Crystal  Symmetry  Theory  Electron effective mass along the a axis [m0]  Effective mass of electrons along the crystallographic c axis [m0]  Conduction-band effective mass along b [m0]
SrPa2N4  Cmcm  r2SCAN  0.99  1.4  1.6